r²SCAN+rVV10 gives a shorted capacitor of polar (Pca21) ZrO2 (001) between Ti-ended TiN(111) electrodes (8 cation planes thick, rock-salt TiN strained to fit the film, abrupt single-domain model, polarization counted from cubic fluorite, with 1/2 H added for each outermost cation at its top interface, at the bottom electrode) (remark: this method missed its lab check; a band edge is near the Fermi level in r2SCAN+rVV10, so carriers may spill into the film; includes any change in the interface's bonding) a screening length λ_eff of 0.059 Å.